Computed values

| Compound | Symmetry | Case | Theory | Remark | Result |
|---|---|---|---|---|---|
| orthorhombic MnNi2Ge2(001) slab | #63 | 9.6 Å film | PET-MAD-S 1.6 (machine-learned potential) | doubtful | surface energy γ 0.81 J/m^2 |
| NaCuAs | P63/mmc | Ti substituting for Na, 1 in 8 | DFT-r2SCAN | doubtful | electronic density of states near the Fermi level (within about 0.4 eV) 0.415 states/eV per atom |